Within rev-vdW-DF2//r2SCAN+rVV10, the reaction MoO2Cl2 → MoOCl* + O* + Cl* (in which further bonds part too) on bare WC(0001), W-terminated (A = 0.88 nm² per cell) (remark: r2SCAN+rVV10 missed its lab check on barriers; a bond of the adsorbed molecule is much longer than in the gas; a lower path may exist; a lower, reacted state exists; a structure isn't fully relaxed; other bonds change too) is found to have an activation barrier from the adsorbed state of 0.98 eV.
Within transition-state theory on optB88-vdW//r2SCAN+rVV10, the reaction HfCl4 → HfCl3* + Cl* at a full inhibitor layer of (dimethylamino)trimethylsilane (bound by SiMe3(NMe2) → SiC3H9* + C2H6N*; 1.2 per nm²), less one molecule per cell, on tungsten (110) surface with an ordered (2×1) oxygen adlayer in three-fold hollows at half-monolayer coverage (lateral cell area 1.70 nm², under 10 Pa of gas) (remark: not checked against measurements; with estimated vibrations) is found to have an Arrhenius activation energy of the reaction from the adsorbed state at 250 °C of 0.04 eV, a log10 of the rate constant from the adsorbed state in s⁻¹ at 250 °C of 12.7, a log10 of the back-reaction rate constant in s⁻¹ at 250 °C of 13.0 and a base-10 logarithm of the per-site forward rate in s⁻¹ at 250 °C, assuming no reverse reaction of 4.1.
Within transition-state theory on ωB97M-V//r2SCAN+rVV10, the reaction [C6H5FN]* + HfCl4 → Cl* + [C6H5FN]HfCl3 at a full inhibitor layer of FC6H4NH2 (bound by FC6H4NH2 + OH* → C6H5NF* + H2O; 3.3 per nm²) on amorphous HfO₂ with 6.7 OH/nm² (lateral cell area 1.19 nm², under 10 Pa of gas) (remark: not checked against measurements; from a constrained structure, not a true saddle; in the adsorbed product the ligand only bridges to the surface; one patch of a glass that a learned potential made; the constraint may raise the top; with estimated vibrations) is found to have a log10(r_net / s⁻¹) per site at 150 °C, competing reactions neglected of 1.5, a log10(r_net / s⁻¹) per site at 250 °C, competing reactions neglected of 1.0 and a log10(r_net / s⁻¹) per site at 350 °C, competing reactions neglected of 0.7.
Bis(tert-butylimido)bis(dimethylamido)molybdenum adsorbed on model Ru native oxide: disordered RuO₂ overlayer on Ru(0001), 3.8 OH per nm² (A = 1.57 nm² per cell) was studied in r2SCAN+rVV10 (remark: not checked against measurements; includes a change of the surface's moments; one patch of a glass that a learned potential made), where its ΔE_ads for the molecularly adsorbed state (negative = stable) equals -3.50 eV.
The reaction Ru(tmm)(CO)3 → Ru(tmm)(CO)2* + CO* (Ru(tmm)(CO)3 = tricarbonyl(trimethylenemethane)ruthenium) at a full inhibitor layer of benzoic acid (bound by PhCOOH → C7H5O2* + ½ H2; 5.6 per nm²), less one molecule per cell, on bare TiN(100) (1.78 nm² cell) was studied in optB88-vdW//r2SCAN+rVV10 (remark: not checked against measurements; from a constrained structure, not a true saddle; other bonds change too), where its apparent activation energy relative to the separated reactants equals 3.82 eV, its activation barrier from the adsorbed state equals 4.34 eV and its inhibitor-induced shift in transition-state energy (inhibited minus uninhibited surface, each at its best site) equals 4.40 eV.
The reaction [C4H12NSi]* + RuCpEt(CO)2 → [C4H12NSi]Ru(C5H5)Et(CO)* + CO (RuCpEt(CO)2 = dicarbonyl(cyclopentadienyl)(ethyl)ruthenium) at a full inhibitor layer of bis(dimethylamino)dimethylsilane (bound by SiMe2(NMe2)2 + H* → SiC4H12N* + C2H7N; 2.1 per nm²) on amorphous SiO2 with 4.1 OH per nm² (1.45 nm² cell, gas at 10 Pa) was studied in transition-state theory on r2SCAN+rVV10 (remark: not checked against measurements; from a constrained structure, not a true saddle; one patch of a glass that a learned potential made; the slab has a lower form; with estimated vibrations), where its log10(r_net / s⁻¹) per site at 150 °C, competing reactions neglected equals -22.9, its log10(r_net / s⁻¹) per site at 250 °C, competing reactions neglected equals -18.7 and its log10(r_net / s⁻¹) per site at 350 °C, competing reactions neglected equals -15.9.
The reaction Ru(tmm)(CO)3 → Ru(tmm)(CO)2* + CO* (Ru(tmm)(CO)3 = tricarbonyl(trimethylenemethane)ruthenium) at a full inhibitor layer of 1-octanethiol (bound by OctSH → C8H17S* + ½ H2; 6.1 per nm²), less one molecule per cell, on Cu (111), bare (lateral cell area 1.48 nm², under 10 Pa of gas) was studied in transition-state theory on rev-vdW-DF2//r2SCAN+rVV10 (remark: not checked against measurements; a higher saddle may lie on the way; an unconfirmed saddle; the inhibitors move aside, over an unknown barrier; with estimated vibrations), where its log10 of the rate constant from the adsorbed state in s⁻¹ at 250 °C equals -19.9.
The reaction [C6H6N]* + MoCl5 → Cl* + [C6H6N]MoCl4 at a full inhibitor layer of aniline (bound by aniline + OH* → C6H6N* + H2O; 4.9 per nm²), less one molecule per cell, on ZnO(0001) (wurtzite, hydroxylated, bridging OH 5.6/nm²) (A = 1.44 nm² per cell) was studied in optB88-vdW//r2SCAN+rVV10 (remark: not checked against measurements; in the adsorbed product the ligand only bridges to the surface; its electronic state is in doubt; other bonds change too; the polar slab has an unscreened field; the reference layer relaxed to a lower form), where its ΔE_rxn (separated reactants → adsorbed products) equals -1.83 eV.
The reaction Ru(EtCp)2 → C14H17Ru* + H* (by C-H scission, and then H2O leaves to the gas; Ru(EtCp)2 = bis(ethylcyclopentadienyl)ruthenium) at a full inhibitor layer of (dimethylamino)trimethylsilane (bound by SiMe3(NMe2) + H* → SiC3H9* + C2H7N; 2.7 per nm²) on OH-terminated a-MoO₃ (4.1 OH/nm²) as a model for molybdenum native oxide (lateral cell area 1.46 nm², under 10 Pa of gas) was studied in transition-state theory on optB88-vdW//r2SCAN+rVV10 (remark: not checked against measurements; from a constrained structure, not a true saddle; its electronic state is in doubt; one patch of a glass that a learned potential made; with estimated vibrations), where its Arrhenius activation energy of the reaction from the adsorbed state at 250 °C equals 1.90 eV and its log10 of the rate constant from the adsorbed state in s⁻¹ at 250 °C equals -4.7.
Within transition-state theory on r2SCAN+rVV10, the reaction Cl* + Hf(MeCp)2Me(OMe) → Me* + Hf(MeCp)2Cl(OMe) (Hf(MeCp)2Me(OMe) = methoxo(methyl)bis(methylcyclopentadienyl)hafnium) on Cl-capped silicon (100)-(2×1) surface, one Cl on each atom of the dimers (lateral cell area 1.18 nm², under 10 Pa of gas) (remark: this method missed its lab check on sticking probabilities; a lower path may exist; the saddle covers only part of the step) is found to have an Arrhenius activation energy of the reaction from the adsorbed state at 250 °C of 0.71 eV, a log10 of the attempt frequency for reaction from the adsorbed state in s⁻¹ at 250 °C of 11.8, a log10 of the rate constant from the adsorbed state in s⁻¹ at 250 °C of 5.0, a log10 of the back-reaction rate constant in s⁻¹ at 250 °C of -6.1 and a log10 of the reaction probability per surface collision at 250 °C of -8.5.
The reaction Mo(NtBu)2(NMe2)* + H2 → MoH(NtBu)(NHtBu)(NMe2)* (with further changes of bonds) on non-crystalline TiO₂ with 4.1 OH groups per square nanometre and Mo(=NtBu)2(NMe2) grafted onto O by dimethylamine elimination between Mo(=NtBu)2(NMe2)2 and a surface O-H group (A = 1.46 nm² per cell) was studied in optB88-vdW//r2SCAN+rVV10 (remark: not checked against measurements; one patch of a glass that a learned potential made; other bonds change too; the precursor's own reaction is doubtful), where its activation barrier from the adsorbed state equals 0.69 eV, its apparent activation energy relative to the separated reactants equals 0.56 eV and its ΔE_rxn (separated reactants → adsorbed products, surface annealed) equals -0.85 eV.
Within transition-state theory on r2SCAN+rVV10, MoO2Cl2 adsorbed on a full inhibitor layer of CF3C2H4SH (bound by CF3C2H4SH → C3H4SF3* + ½ H2; 5.9 per nm²) on Mo (110), bare (lateral cell area 1.54 nm², under 10 Pa of gas) (remark: not checked against measurements; it binds more strongly between the inhibitors; with estimated vibrations) is found to have a log10 of the equilibrium fractional coverage by the intact molecule at 400 °C, ignoring reactions of -10.9.